DFT results

HSE06 (relaxed in HSE06) gives F on O's site in amorphous InGaZnO4 (remark: a learned potential made the glass; not checked against measurements; a lower hop is often missed; one hop doesn't show how mobile it is; the sites that gave a value needn't be typical) a standard deviation over sites of the lowest single-hop barrier (charge +1, F moves to another place) of 0.50 eV.
LAK on r2SCAN geometries predicts that an O atom (bonded to 4 Zn at 1.99 to 2.05 Å) in a-In-Zn-O (cation ratio In:Zn = 1:5) (defect-free, melt-quenched sample 4) (remark: such values missed their lab check; a learned potential made the glass; the sign means little, as η is near 1) has a quadrupole coupling C_Q of ¹⁷O of -1.37 MHz.
RPBE//r2SCAN+rVV10 predicts that initially bare rutile SnO2(110), after replacing 7.0 O per nm² by 2 Br each (1.29 nm² cell) (remark: a rebuilt layer, which a real surface needn't reach; sensitive to the slab's thickness) has a shift of the vacuum level from the unmodified surface (against the potential deep in the slab) of -0.02 eV.
HSE06 on r2SCAN geometries gives an O atom (bonded to 1 In, 1 Ga and 2 Zn; 2.77 Å from the defect) at interstitial H (charge -1; as H on metal; nearest metals In at 1.9 Å, In at 2.5 Å, In at 2.5 Å, Zn at 2.5 Å and Ga at 2.7 Å) in non-crystalline In–Ga–Zn oxide with [In]:[Ga]:[Zn] = 2:1:3 (remark: such values missed their lab check; a learned potential made the glass; usually not the lowest form at this charge) a quadrupole coupling C_Q of ¹⁷O of 3.43 MHz.
DD-PBE0 on HSE06 geometries predicts that the (Ca(Al)–F(O)) defect complex in α-Al2O3 (R-3c) (charge +2, spin 1, about C1 symmetry, nucleus: Al with 6 O at 1.80 to 2.13 Å, 6.47 Å from the atom with the most spin) (remark: the isotropic part lacks core polarization) has an isotropic ²⁷Al hyperfine coupling a of -13.8 MHz and an axial ²⁷Al hyperfine coupling b (A∥ = a + 2b) of 0.35 MHz.
HISS gives an extra oxygen atom in an interstitial position near the boundary between HfO2 (amorphous) and WS2 (monolayer) (0.3 Å into the monolayer WS2 from interface 1, bonded to 3 Hf at charge +1, bonded to 3 Hf at charge -2) (remark: one site in one model; one charge is only metastable; the glass itself may hold the carrier; includes a wider rearrangement of the stack; the defect moves or rebonds away from this site; not converged with the cell's size; its depth differs with its charge; the same calculation in HSE06 missed its lab check) a transition level above valence band of monolayer WS2 (+1/0) of -0.91 eV.
PBEsol ΔSCF on r2SCAN+rVV10 geometries gives a P atom (bonded to 3 Cl, and to Rh of the surface) of intact adsorbed PCl3 on bare Rh(111) surface (adsorbed at a surface density of 1.01 × 10¹⁴ per cm²) (remark: its lab check passed, but had no case like this; at best metastable, as a reacted form is lower) a core-level P 2p3/2 binding energy (from the Fermi level, calibrated to one measured line) of 131.87 eV.
r2SCAN+rVV10 gives the point defect Er(Al) in ordered AlSb0.5As0.5 (P-4m2) (alloy with an ordered atomic arrangement) a Bader charge of the Er atom (defect charge 0) of 1.66 e.
r2SCAN+rVV10 gives ZrO2 with the monoclinic P21/c structure, Zn acceptors on 3.12% of the cation sublattice, O-site vacancies (1.56%) providing charge compensation (εxx = εyy = +2% referred to the polar phase's (001) plane, this phase's own lowest-energy orientation, one SQS realization, Zr31ZnO63) a density of 5.753 g/cm³ and an effective polar phonon frequency of 347 cm-1.
PBEsol on r2SCAN geometries gives Os solute in TiN (Fm-3m) (chemical-potential range limited by precipitation of the pure elements or by vacancies forming spontaneously, without other compounds as competing phases) (remark: not checked against measurements) an equilibrium activation energy of diffusion as an interstitial, from its most stable site (Ti-rich) of 7.21 eV and an equilibrium activation energy of diffusion as an interstitial, from its most stable site (N-rich) of 9.75 eV.
optB88-vdW on rev-vdW-DF2 geometries predicts that an ordered monolayer of the sulfonic acid C6H6O3S (R-SO3H → RSO3* + H*, R = phenyl, H* on a surface anion) on bare La2O3(0001) in its hexagonal polymorph (packing density 3.74 molecules/nm², 2 per supercell) (remark: this kind of calculation missed its lab check; such changes were mostly too negative; includes a rearrangement of the surface) has a change in work function on coating (the step in the vacuum level, with no band bending) of -1.03 eV.
DFT (PBEsol) predicts that vacancy-assisted diffusion of substitutional Fe on B sites in BN (F-43m) (path: the lowest for long-range travel, charge -3) (remark: not checked against measurements) has a lowest principal value of the saddle's elastic dipole less the ground state's orientation average (positive if it expands the crystal) of -6.8 eV, a middle principal value of the saddle's elastic dipole less the ground state's orientation average (positive if it expands the crystal) of -3.2 eV and a highest principal value of the saddle's elastic dipole less the ground state's orientation average (positive if it expands the crystal) of 21.9 eV.
rev-vdW-DF2 gives ClF3 on θ = 0.5 ML O (threefold hollows, 2×1) on W(110) (coverage 0.88 per nm², reacted: split into Cl (on W) and 3 × F (on W), 3 Cl-F bonds opened) a shortest bond from adsorbate Cl to surface W of 2.48 Å.
hybrid DFT (HSE06) predicts that Si on Hf's site near the interface of orthorhombic Hf0.5Zr0.5O2(100) on amorphous SiO2 (4.5 Å into the orthorhombic Hf0.5Zr0.5O2 from interface 1, at a site bonded to 7 O) (remark: one site in one model; this method missed its lab check) has an isotropic Si-29 hyperfine coupling of the atom with the most spin (charge state -1) of -1572.0 MHz.
DFT (r2SCAN) gives InAlP2 (P-4m2) with Ge on 6.25% of the P sites (1.4×10²¹ cm⁻³) (ordered alloy, periodic array of neutral dopants, at the undoped r2SCAN lattice) (remark: the same calculation in HSE06 missed its lab check) a change from spin-orbit coupling in the optical effective mass (undoped host with as many holes in rigid bands) of 4 %.
DFT (r2SCAN) predicts that S on O's site next to interstitial H in β-Ga2O3 (C2/m) (on the O site with 3 Ga neighbours at a mean 1.91 Å, net spin 0 μB at charge +3 and 1 μB at charge +2) (remark: one charge is never the lowest (negative U); the pair isn't bound at some charges; this method missed its lab check) has a transition level above valence band (+3/+2) of 0.69 eV and a transition level below conduction band (+3/+2) of 2.34 eV.
HSE06 ΔSCF on r2SCAN geometries gives the point defect Ru(Si) in zinc-blende Si0.5Ge0.5 (an ordered alloy, charge 0, atom: Si with 4 Ge at 2.40 to 2.41 Å, 3.9 Å from the defect) (remark: such values missed their lab check; metastable, as the same atoms form a lower defect; one k-point can split like atoms by about 0.3 eV; the frozen core may make Si's shifts 10 to 20% too large) a core-level Si 2p binding-energy shift (relative to the perfect crystal) of -0.08 eV.
r2SCAN on r2SCAN+rVV10 geometries gives the reaction Si-CH3 + HBr → Si-Br + CH4 of one molecule with one Si-CH3 bond in amorphous porous organosilicate (SiCOH) with a 2:3 molar ratio of methyl groups to silicon (Si27C18O45H54 structural model) (for one representative 1.84 Å Si–C bond, attacked Si coordinated by 3 O and 1 C, leaving C by 3 H and 1 Si, at 110°, 111° and 111° to the breaking bond) (remark: not checked against measurements; the glass is a bond-switching model) an energy of the molecule beside the bond before it reacts (relative to the free gas and the empty glass) of -0.23 eV.
ωB97M-V/SMD//B3LYP-D4 gives the wet step in which aqueous HF2⁻ breaks the Sn-O bond of Sn(OH)3-OSn(OH)2CH3 (tin-oxo resist cluster model) (3 additional explicit waters, etchant concentration 1 mol/L, via initial coordination of the entering group to the metal) (remark: this method missed its lab check; the metal has fewer neighbors than in many solids, so may react far more easily than its film; the metal may hold too few waters; ωB97M-V's barriers on metals are below measured ones; forms with a further bridge, which can be much lower, were left out) a gas-phase electronic part of the Gibbs energy barrier at 25 °C of 69.9 kJ/mol, a continuum solvation part of the Gibbs energy barrier at 25 °C of -33.1 kJ/mol, a zero-point part of the Gibbs energy barrier at 25 °C of 2.9 kJ/mol, a thermal enthalpy part of the Gibbs energy barrier at 25 °C of -2.9 kJ/mol and an entropic (-TΔS) part of the Gibbs energy barrier at 25 °C of 6.0 kJ/mol.
RPBE//rev-vdW-DF2 gives NiCp(NO) adsorbed on Ni-terminated δ-Ni2Si(100) (axes b < a < c) precovered with 15.3 Si per nm² (cell cross-section 1.05 nm^2) (remark: the same calculation in rev-vdW-DF2 missed its lab check on clean surfaces; an adsorbate's ring lies on the surface, and has nearly left its metal; it binds differently on the clean surface) a change in adsorption energy from the clean surface (positive if weaker) of 0.32 eV.
RPBE//r2SCAN+rVV10 gives the reaction Ti(Me2amd)3* + F* → Ti vacancy + TiF(Me2amd)3(g) (Me2amd = N,N'-dimethylacetamidinate) at a top Ti atom (originally bonded to 4 O and 2 F) on anatase TiO2(101) after fluorination to 10.3 F nm⁻² (1.16 nm^2 surface supercell) (remark: not checked against measurements; a state may be metastable; crowded by its periodic images) a desorption energy of the etch product of -0.64 eV.
r2SCAN+rVV10//rev-vdW-DF2 gives the reaction Co(iPr-dad)2* → Co(iPr-dad)* + iPr-dad* on Co/Si-terminated CoSi(100) precovered with 3.8 I per nm² (1.56 nm² cell, iPr-dad: 1,4-diisopropyl-1,4-diazabutadiene) (remark: the same calculation in rev-vdW-DF2 missed its lab check on clean surfaces' barriers; the barrier may be too high, as the path starts above the reactants' lowest state; the search may have missed a lower arrangement of the layer; a lower path may have been missed; any barrier to entering the layer is left out; DFT didn't follow the whole path; the slab's lower magnetic state isn't used) an energy of the transition state relative to the gas-phase reactant of -0.80 eV.
HSE06 on r2SCAN geometries gives an O atom (bonded to 2 In, 1 Ga and 1 Zn; 2.45 Å from the defect) at an O vacancy with one H 2.6 Å away (charge -1; as H on metal; the missing O was bonded to 3 In; the metals nearest to the vacant site are In at 1.5 Å, In at 2.0 Å, In at 2.3 Å, Ga at 3.1 Å and Zn at 3.2 Å) in non-crystalline In–Ga–Zn oxide with [In]:[Ga]:[Zn] = 2:3:1 (remark: such values missed their lab check; a learned potential made the glass; metals trap two of the electrons, and in HSE06 such forms are almost never as stable as charge +1) a quadrupole coupling C_Q of ¹⁷O of 4.14 MHz.
RPBE predicts that Al3Sc (Pm-3m) (L12 structure, in biaxial tension in (100), equal strains in the plane, free along its normal) (remark: not checked against measurements; in r2SCAN an instability sets in before the peak) has an ideal biaxial strength (first peak of the true stress) of 10.2 GPa and an engineering biaxial strain at the peak stress of 10 %.